At the r²SCAN level, rhombohedral Th13N14 [R-3m] shows a surface energy of the lowest termination of the easiest face of 0.90 J/m² and a work function of the lowest termination of the easiest face of 3.91 eV.

According to r2SCAN+rVV10, a (100)-oriented surface of tetragonal BaPbS2 [I41/amd] has an ionization energy of 4.37 eV.

At the revTPSS level, triclinic KMo6Se2S10 [P-1] shows a volume of 23.8 Å³ per atom.

At the r2SCAN+rVV10, against HSE06's band edges level, B_C in orthorhombic GeSi3C4 [Pmn21] shows a defect's deepest level, from the nearer band edge of 0.30 eV and a dopant acceptor level above the valence-band top of 0.30 eV.

At the r²SCAN level, a (110)-oriented surface of cubic MgNiIn [F-43m] (non-spin-polarized) shows a surface energy of 1.01 J/m².

According to r²SCAN, Li4NBr [P4/mmm] has a calculated least direct gap of 2.51 eV and a calculated band gap with spin-orbit coupling of 1.54 eV.

At the r²SCAN level, hexagonal AlNbO3 [P-62m] shows a Young's modulus of 285 GPa.

At the HSE06 level, cubic Y4C3 [I-43d] shows a calculated band gap of 1.14 eV.